Simulation summary

Formula, Case, Functional, Remark, Result
α-cristobalite SiO2(101) with 4.9 single silanols per nm², "band of the antisymmetric Si-O stretch of O bonded to two Si (one mode per cell) at the reacting site after the step O-H* + Si(nPr)(OMe)3 → O-Si(OMe)3* + C3H8, 1.6 nm² cell", PBEsol, not checked against measurements; the product may have lower forms, "infrared intensity I_⊥ (per cell, field perpendicular to the surface plane) 170 km/mol"
amorphous In-Ga-Zn oxide (In:Ga:Zn = 1:2:1), "O atom (bonded to 1 In and 2 Zn; 3.13 Å from the defect) at interstitial H (charge -1; as H on metal; nearest metals Ga at 1.6 Å, Ga at 2.7 Å, Ga at 2.9 Å, Zn at 3.2 Å and Zn at 3.4 Å)", r2SCAN, such values missed their lab check; a learned potential made the glass; usually not the lowest form at this charge, ¹⁷O QCC (C_Q) 5.43 MHz; EFG asymmetry parameter η 0.59